Computed values

crystal  space group  system  method  result
orthorhombic Ca2Cr2O5  Ima2  evaluated at temperature T = 300 K  r2SCAN+U  cubic anharmonic force as a percentage of the harmonic force at classical thermal displacements 15; percentage share of four-phonon interactions in the scattering of heat-conducting phonons 13; percentage of lattice thermal conductivity from wave-like tunnelling 20
rhombohedral KPt2Se3  R-3m  -  HSE06 + spin-orbit coupling  n_i(900 K) 2.3e+16 per cm³
orthorhombic BaSrMgSbAs  Cmc21  -  r2SCAN+rVV10 and r2SCAN  second-order elastic constant C11 71.9 GPa; second-order elastic constant C12 18.5 GPa; second-order elastic constant C13 28.4 GPa; second-order elastic constant C22 53.9 GPa; second-order elastic constant C23 26.4 GPa; second-order elastic constant C33 68.9 GPa
Bi2ZnSnO6  P21/c  -  r2SCAN meta-GGA  constant-volume specific heat capacity at 298 K 0.300 J/g·K